{"formula": "Ba7Ca8Be(O2)16", "sg": "P1", "case": "spin-paired calculation", "xc": "PBE0", "enthalpy of formation [eV/atom]": -1.9}
{"formula": "La2MgRe3", "sg": "P63/mmc", "xc": "DFT-r2SCAN", "enthalpy of formation [eV/atom]": 0.1}
{"formula": "LaY3Al4O12", "sg": "Pm", "xc": "DFT-r2SCAN", "enthalpy of formation [eV/atom]": -3.6}
{"formula": "ordered Cs0.5Rb0.5CO2", "sg": "Pmc21", "xc": "r²SCAN+rVV10", "net spin moment [μB per atom]": 0.0}
{"formula": "KGaAs4", "sg": "Pnma", "xc": "DFT-r2SCAN", "net spin moment [μB per atom]": 0.0}
{"formula": "ordered Cs2Hf0.5Ti0.5As2", "sg": "I222", "xc": "DFT-HSE06", "calculated band gap Eg [eV]": 1.0}
{"formula": "Na2Ni3Ge4", "sg": "P-3m1", "xc": "r²SCAN+rVV10", "net spin moment [μB per atom]": 0.0}
{"formula": "Zr6CO2", "sg": "P-31m", "case": "(0001) surface", "xc": "DFT-r2SCAN", "electron work function [eV]": 3.8}
{"formula": "LuScSb2(001) slab", "sg": "P4/mmm", "case": "sites: 1", "xc": "RPA, on RPBE's structures", "RPA adsorption energy of H [eV]": 0.89, "CO adsorption energy E_ads calculated within the random-phase approximation (RPA) [eV]": -0.55, "E_ads(H) − E_ads(CO) (RPA) [eV]": 1.44}
{"formula": "Ba4PtSe3", "sg": "Pm-3m", "xc": "r²SCAN+rVV10", "net spin moment [μB per atom]": 0.0}
{"formula": "Zn4B6O13", "sg": "I-43m", "xc": "DFT-HSE06", "remark": "or more", "minimum vertical separation between the two lowest conduction bands near the CBM (HSE06) [eV]": 3}
{"formula": "Co2AlTe(001) slab", "sg": "I4/mmm", "case": "slab: large", "xc": "DFT-r2SCAN", "r²SCAN adsorption energy of F [eV]": 0.92}
{"formula": "PbNi37O38", "sg": "R-3", "xc": "r²SCAN+U", "largest atomic magnetic moment [μB]": 1.66, "magnetization [T]": 0.03, "lowest energy among non-FM spin configurations, referenced to FM [meV per magnetic atom]": -100}
{"formula": "Bi3In3O2F14", "sg": "Pc", "xc": "DFT-HSE06", "calculated direct band gap [eV]": 3.12, "calculated band gap in the presence of spin-orbit coupling [eV]": 3.07}
{"formula": "Mg2Be3(PO4)3(OH)·6H2O", "sg": "P63", "case": "(10-11) surface", "xc": "DFT-r2SCAN", "surface energy γ [J m-2]": 0.8}
{"formula": "ordered AlSb0.5As0.5", "sg": "R3m", "xc": "r²SCAN+rVV10", "ρ [g cm⁻³]": 4.02, "energy relative to competing phases [meV per atom]": 44, "E_coh per atom [eV/atom]": 3.71}
{"formula": "Pd3CuIn4", "sg": "Im-3m", "case": "H interstitial (H_i)", "xc": "r²SCAN+rVV10", "remark": "in a cell of 8 atoms", "H binding energy (one added atom) [eV]": -0.71, "change in cell volume induced by one extra hydrogen atom [Å3]": 13.3}
{"formula": "BiSc2SbO8", "sg": "Imm2", "xc": "r²SCAN+rVV10", "ρ [g cm⁻³]": 6.17, "energy relative to competing phases [meV per atom]": 45, "E_coh per atom [eV/atom]": 5.44}
{"formula": "GeSi11C12", "sg": "P31m", "case": "B on C's site", "xc": "the study of a defect (r²SCAN+rVV10, against HSE06's band edges, with one trapped carrier's self-interaction removed)", "defect formation energy for a midgap Fermi level, minimized over the allowed atomic chemical potentials [eV]": 1.77}
{"formula": "ZnVO3", "sg": "P-1", "xc": "DFT-HSE06", "enthalpy of formation [eV/atom]": -2.2}
{"formula": "Sr16PdSn7O32", "sg": "P2/m", "xc": "r²SCANh", "enthalpy of formation [eV/atom]": -2.6}
{"formula": "Na2Ir(OH)6", "sg": "P-1", "xc": "DFT-HSE06", "calculated band gap Eg [eV]": 2.2}
{"formula": "CaIn2O4", "sg": "Fd-3m", "xc": "DD-RSH-CAM with spin-orbit coupling", "calculated smallest vertical gap relative to the band gap Eg, both from DD-RSH-CAM [eV]": 0.00}
{"formula": "Ag8Cu7Al16RhS32", "sg": "P-42m", "xc": "r²SCANh", "net spin moment [μB per atom]": 0.0}